First-principles data

ordered Zr0.5Ti0.5O2 in I-4m2 by PBEsol → mean atomic volume 13 Å3/atom